DFT results

When trigonal O6 Pd1 Te1 Tl1 (space group P-31c, No. 163) is calculated with r2SCAN meta-GGA, the CIE L* is 50, the CIELAB red-green coordinate a* is 6, the b* is -9 and the colour coordinate C* (CIELAB) is 11.
We ran r2SCAN meta-GGA on tetragonal Cu1 Ga3 Ir4 La2 (space group P-4m2, No. 115) and found that its CIE L* is 80, its CIELAB red-green coordinate a* is -1, its b* is 1 and its colour coordinate C* (CIELAB) is 2.
We ran r2SCAN meta-GGA on rhombohedral ordered In$_{0.4}$Ga$_{0.6}$ (space group R-3m, No. 166) and found that its CIE L* is 96, its CIELAB red-green coordinate a* is 0.00, its b* is 0.00 and its colour coordinate C* (CIELAB) is 0.00.
We ran r2SCAN meta-GGA on La8CuAg2 (space group C2/m) and found that its CIE L* is 86, its CIELAB red-green coordinate a* is -1, its b* is 5 and its colour coordinate C* (CIELAB) is 5.
When Sc3RhGa5 (space group Amm2) is calculated with r2SCAN meta-GGA, the CIE L* is 77, the CIELAB red-green coordinate a* is 0.00, the b* is 1 and the colour coordinate C* (CIELAB) is 1.
When tetragonal Ag1 Au3 Sn4 Sr2 (space group P-4m2, No. 115) is calculated with r2SCAN meta-GGA, the CIE L* is 73, the CIELAB red-green coordinate a* is 6, the b* is -2 and the colour coordinate C* (CIELAB) is 6.
We ran r2SCAN meta-GGA on monoclinic C2 La6 N1 Se3 (space group C2/m, No. 12) and found that its CIE L* is 55, its CIELAB red-green coordinate a* is 3, its b* is -5 and its colour coordinate C* (CIELAB) is 6.
When orthorhombic Ga2 Sn2 Y3 (space group Immm, No. 71) is calculated with r2SCAN meta-GGA, the CIE L* is 76, the CIELAB red-green coordinate a* is -1, the b* is 3 and the colour coordinate C* (CIELAB) is 4.